Calculated properties

compound	space group	case	method	remark	result
Sc2HfIn	P4/mmm	-	mBEEF	doubtful: it includes the strain energy of another functional's geometry	heat of formation -0.28 eV/atom
Sr3Ta2O7	I4/mmm	neutral Ta vacancy, 24-atom cell, chemical potentials of the pure elements	MACE-MPA-0 (machine-learned potential)	-	defect formation energy 3.12 eV
VGeSb	P4/nmm	(100) surface, film thickness 7.2 Å	PBEsol+DMFT	-	highest long-lived on-site d-electron moment in the paramagnetic (PM) phase 1.890 Bohr magnetons; largest instantaneous d-shell magnetic moment 2.575 Bohr magnetons
CeNiSb2	P4/nmm	-	AM05	-	DOS near EF (about ±0.4 eV) 2.611 states/eV per atom
Cu4Zn3Al2	P-3m1	-	PET-OMat-S (machine-learned potential)	-	atomic volume 13.2 Å3/atom
AuAg2InSn	Fmm2	-	vdW-DF3-opt2	-	DOS near EF (about ±0.4 eV) 0.369 states/eV per atom
Zr2TiN	Immm	(100) surface, film thickness 9.9 Å	HSE06	-	DOS near EF (about ±0.2 eV) 0.588 states/eV per atom
KPbF2Br	Cmcm	(100) surface, film thickness 11.9 Å	HISS	-	calculated Eg 5.48 eV
In3B2PAs4	Imm2	(100) surface, 7.6 Å film	r²SCAN	-	E_surf 0.42 J/m^2
Ni3Zn3Ga	R-3m	Hg dopant on a Ga site, 1/4 substitution	r²SCAN	-	a 8.044 Å; unit-cell parameter c 4.932 Å; average distance from the dopant site to its 6 nearest neighbors 2.583 Å; atomic volume change ΔΩ/Ω0 1.859 %
Pt2Ge	P31m	Ni dopant on a Pt site (11-fold site), 1/18 substitution	BLYP	doubtful: it includes the strain energy of another functional's geometry	substitution energy 0.15 eV
CsH2I	Pmmn	(010) surface, film thickness 11.1 Å	r²SCAN	-	conduction band minimum below the vacuum level 0.73 eV
CoPdNi2	P3m1	(11-20) surface, film thickness 7.7 Å	PBEsol	-	magnetization M 0.90 μB/atom
ZrTiPd	P4/nmm	(001) surface, film thickness 10.5 Å	PBEsol	-	workfunction 4.16 eV
Ag3PTe2S2	Pc	-	HSE06	doubtful: the cell and its end members may not have kept one structure	mixing energy relative to Ag3PS4 and Ag3PTe4 in the Pmn21 structure 17.13 meV/atom
Y4CoCu3	Pmm2	Ni dopant on a Co site, 1/4 substitution	HSE06	-	substitution energy -1.38 eV
BaRh2B2	I4/mmm	(101) surface, 3.7 Å film	r²SCAN+SOC	-	workfunction 4.06 eV
PdNiF6	R-3	(10-10) surface, 4.3 Å film	r²SCAN	-	maximum site-projected spin moment 2.072 Bohr magnetons
In3GaAl2As6	Cm	-	HSE06	-	calculated widest gap in the density of states around EF 1.149 eV; calculated energy gap between occupied and unoccupied states 1.149 eV
MoO3	P1	neutral Mo vacancy (site 1 of 4), Mo-rich case, periodic cell with 32 atoms	LAK	doubtful: it includes the strain energy of another functional's geometry	defect formation energy 11.69 eV
CsRbNbI6	F-43m	-	r²SCAN+rVV10	doubtful: it includes the strain energy of another functional's geometry	mixing energy relative to Cs2NbI6 and Rb2NbI6 in the Fm-3m structure 0.652 meV/atom
Ti2NbGe2	P4/mbm	-	r²SCAN+D3(BJ)	-	heat of formation -0.72 eV/atom
Cs2CuAgO2	Fmmm	-	HSE06	-	mass density 4.919 g/cm3; ⟨dNN⟩ 2.253 Å; a 6.213 Å; b lattice parameter 13.80 Å; unit-cell parameter c 14.78 Å; average distance from Ag to its 2 nearest neighbors 2.074 Å
Mn2CoNi5	P4/mmm	-	PBEsol	-	DOS near EF (about ±0.4 eV) 1.289 states/eV per atom; electron spin polarization in an energy window around EF 21.27 %; maximum site-projected spin moment 2.972 Bohr magnetons
Ba3IrO6	C2/m	-	HSE06	-	heat of formation -2.03 eV/atom
D022 TaPd3	I4/mmm	Re substituting for Pd (site 2 of 2), 6.67% Re	r²SCAN-L	-	DOS near EF (about ±0.4 eV) 0.554 states/eV per atom
CdGa2O4	P-42m	neutral interstitial H, 28-atom cell, chemical potentials of the pure elements	MACE-MPA-0 (machine-learned potential)	-	defect formation energy -0.35 eV
K3GeSe3	C2/m	Ga dopant on a Ge site, 1/4 substitution	r²SCAN50	doubtful	calculated widest gap in the density of states around EF 2.954 eV; calculated energy gap between occupied and unoccupied states 2.954 eV; total spin magnetic moment of the cell 1 Bohr magnetons
TaNbCAs	P-6m2	Ga dopant on an As site (next to 6 Nb), 1/8 substitution	SevenNet-0 (machine-learned potential)	-	substitution energy 0.55 eV
SrMgAuAg	R3m	(11-20) surface, film thickness 11.7 Å	r²SCAN+SOC	-	DOS near EF (about ±0.2 eV) 0.388 states/eV per atom
PtB	P-3m1	(11-20) surface, film thickness 4.6 Å	r²SCAN	-	calculated Eg 0.00 eV
La3Ni4Si2	C2/m	(110) surface, film thickness 14.9 Å	HSE06	-	workfunction 3.37 eV